Calculated properties

When Cd6Zn2SSe7 (space group P3m1) is calculated with Stillinger-Weber (force field), the Voigt–Reuss–Hill shear modulus is 31.41 GPa, the Young's modulus E in the Hill approximation is 79.77 GPa, the stiffness matrix element C11 is 107.4 GPa, the stiffness matrix element C12 is 38.71 GPa, the stiffness matrix element C13 is 32.21 GPa and the stiffness matrix element C33 is 99.69 GPa.